Simulation summary

crystal	case	method	remark	wall energy [mJ/m²]	mean barrier for the wall to move one step, held flat [mJ/m²]
(10-10) 180° domain wall in wurtzite Al0.750Mg0.167Ta0.083N	zigzag inversion domain boundary (IDB*), single random configuration of 216 sites	r²SCAN+rVV10	not checked against measurements	188	328